Calculated properties

| Formula | Symmetry | System | Functional | Remark | Result |
|---|---|---|---|---|---|
| NiSi2 | Fm-3m | N on Si's site | PBEsol | not checked against measurements | relaxation volume -8.0 Å³; slope of the formation energy with tensile biaxial strain in the (001) plane 46 meV/%; slope of the formation energy with tensile strain under uniaxial stress along [100] 13 meV/% |
| TiSi2 | Fddd | off-center H on Si's site, with a the shortest axis and c the longest | r2SCAN | - | relaxation volume (192-site supercell) 0.4 Å³; distance from the defect atom to the nearest Si atom 1.87 Å; displacement of the H defect atom from the center of its site 1.22 Å; Bader charge of the H defect atom -0.55 e |
| HfZrO4 | Pc | W on Hf's site next to interstitial H, an ordered alloy, in its lowest form at each charge | DD-r²SCAN | not checked against measurements | relaxation volume (charge -1, Fermi level at the valence band top) 3.2 Å³; relaxation volume (charge -1, Fermi level at the conduction band bottom) 1.1 Å³ |
| 4H-silicon carbide | P63mc, no. 186 | B_Si–Va_Si pair, in the lowest-energy configuration along its migration path | DD-r²SCAN | a rival form or path lies close; not checked against measurements | relaxation volume (charge 0) -13.4 Å³ |
| wurtzite GaN | P63mc | Sb on Ga's site, in its lowest form at each charge | DD-r²SCAN | not checked against measurements | relaxation volume (charge +2, Fermi level at the valence band top) 7.4 Å³; relaxation volume (charge +2, Fermi level at the conduction band bottom) 19.4 Å³; slope of the formation energy with tensile biaxial strain in the (001) plane (charge +2, Fermi level at the valence band top) -211 meV/%; slope of the formation energy with tensile strain under uniaxial stress along [100] (charge +2, Fermi level at the valence band top) -71 meV/% |
| beta-silicon nitride | P63/m, no. 176 | Zr_i defect, in the lowest-energy configuration along its migration path | PBEsol | not checked against measurements | relaxation volume (charge +2, Fermi level at the valence band top) 4.8 Å³; relaxation volume (charge +2, Fermi level at the conduction band bottom) 9.1 Å³ |
| carbon | Fd-3m, no. 227 | Al_C–As_C pair, charge-state-specific ground-state geometry | HSE06 | the pair may not be bound | relaxation volume (charge 0) 20.0 Å³; slope of the formation energy with tensile biaxial strain in the (001) plane (charge 0) -1032 meV/%; slope of the formation energy with tensile strain under uniaxial stress along [110] (charge 0, minimum over orientations) -572 meV/%; slope of the formation energy with tensile strain under uniaxial stress along [110] (charge 0, maximum over orientations) -450 meV/% |
| bixbyite In2O3 | Ia-3 | Ni on In's site, in its lowest form at each charge | r2SCAN | not checked against measurements | relaxation volume (charge 0) -9.7 Å³ |
| rhombohedral LaAlO3 | R-3c | vacancy of La, in its lowest form at each charge | DD-r²SCAN | rough, as the host's stress is far from linear; not checked against measurements | relaxation volume (charge -1, Fermi level at the valence band top) 0.6 Å³; relaxation volume (charge -1, Fermi level at the conduction band bottom) 1.9 Å³ |
| InGaZnO4 | P2/m | Zn on In's site, with its cations ordered, in its lowest form at each charge | DD-r²SCAN | not checked against measurements | relaxation volume (charge -1, Fermi level at the valence band top) -4.7 Å³; relaxation volume (charge -1, Fermi level at the conduction band bottom) -8.4 Å³; slope of the formation energy with tensile biaxial strain in the (001) plane (charge -1, Fermi level at the valence band top) 42 meV/%; slope of the formation energy with tensile strain under uniaxial stress along [100] (charge -1, Fermi level at the valence band top) 30 meV/% |
| tetragonal rutile tin dioxide | - | Si_Sn defect, charge-state-specific ground-state geometry | r2SCAN | not checked against measurements | relaxation volume (charge 0) -14.1 Å³; slope of the formation energy with tensile biaxial strain in the (001) plane (charge 0) 166 meV/%; slope of the formation energy with tensile strain under uniaxial stress along [100] (charge 0) 33 meV/% |
| α-quartz silica | P3221, no. 154 | P_i defect, in the lowest-energy configuration along its migration path | r2SCAN | a rival form or path lies close; not checked against measurements | relaxation volume (charge -1, Fermi level at the valence band top) 41.1 Å³; relaxation volume (charge -1, Fermi level at the conduction band bottom) 26.2 Å³ |